DFT results

* bare TaN(100) (cubic, distorted), reaction Mo(cht)(CO)3 → C10H7MoO3* + H* (by C-H scission, on the surface's metal atoms; Mo(cht)(CO)3 = tricarbonyl(cycloheptatriene)molybdenum), lateral cell area 1.54 nm², under 10 Pa of gas: transition-state theory on r2SCAN+rVV10 (remark: this method missed its lab check on sticking probabilities; a structure isn't fully relaxed; assumes that the H is carried off; its electronic state is in doubt; the adsorbed molecule has a nearly broken bond; the ideal slab's distortion is peculiar to this cell) log10 of the net rate per site in s⁻¹, ignoring competing reactions (150 °C) 3.4, log10 of the net rate per site in s⁻¹, ignoring competing reactions (250 °C) 4.1, log10 of the net rate per site in s⁻¹, ignoring competing reactions (350 °C) 4.1, log10 of the net rate per site in s⁻¹, ignoring competing reactions (450 °C) 4.1
* OH-terminated hexagonal La$_2$O$_3$(0001) at a coverage of 10.0 OH nm⁻², reaction Ru(tmm)(CO)3 → RuC7H6O3* (in which the surface's O-H bond parts; Ru(tmm)(CO)3 = tricarbonyl(trimethylenemethane)ruthenium) at a full inhibitor layer of butanethiol (bound by BuSH + OH* → C4H9S* + H2O; 5.8 per nm²), lateral cell area 1.20 nm², under 10 Pa of gas: transition-state theory on rev-vdW-DF2//r2SCAN+rVV10 (remark: not checked against measurements; from a constrained structure, not a true saddle; the final products' energy is unknown; the slab has a lower form; the surface has many forms, and lower ones may exist; with estimated vibrations) log10 of the net rate per site in s⁻¹, ignoring competing reactions (150 °C) -69.6, log10 of the net rate per site in s⁻¹, ignoring competing reactions (250 °C) -56.5, log10 of the net rate per site in s⁻¹, ignoring competing reactions (350 °C) -47.7
* amorphous Si$_3$N$_4$ film surface with NH$_2$ and NH site densities of 4.3 and 4.3 nm⁻², respectively, reaction [C8H18O3P]* + Mo(CO)6 → [C8H18O3P]Mo(CO)5* + CO at a full inhibitor layer of octylphosphonic acid (bound by OctPO3H2 + NH2* → PC8H18O3* + NH3; 4.3 per nm²), lateral cell area 1.16 nm², under 10 Pa of gas: transition-state theory on optB88-vdW//r2SCAN+rVV10 (remark: not checked against measurements; from a constrained structure, not a true saddle; its edge-sharing tetrahedra may be unusually reactive; one patch of a glass that a learned potential made; the final products' energy is unknown; the slab has a lower form; with estimated vibrations) log10 of the net rate per site in s⁻¹, ignoring competing reactions (150 °C) -48.0, log10 of the net rate per site in s⁻¹, ignoring competing reactions (250 °C) -38.9, log10 of the net rate per site in s⁻¹, ignoring competing reactions (350 °C) -32.7
* OH-terminated amorphous Ta$_2$O$_5$ (4.7 OH nm⁻²), reaction MoCl5 → MoCl4* + Cl* at a full inhibitor layer of butanethiol (bound by BuSH + OH* → C4H9S* + H2O; 3.1 per nm²), less one molecule per cell,, lateral cell area 1.27 nm², under 10 Pa of gas: transition-state theory on rev-vdW-DF2//r2SCAN+rVV10 (remark: not checked against measurements; from a constrained structure, not a true saddle; in the adsorbed product the ligand only bridges to the surface; no saddle was found; one patch of a glass that a learned potential made; other bonds change too; the inhibitors move aside, over an unknown barrier; the product can fall back, so it assumes a further step that takes 1 s; the slab has a lower form; with estimated vibrations) log10 of the net rate per site in s⁻¹, ignoring competing reactions (250 °C) -3.4, log10 of the net rate per site in s⁻¹, ignoring competing reactions (400 °C) -5.7, log10 of the net rate per site in s⁻¹, ignoring competing reactions (550 °C) -7.1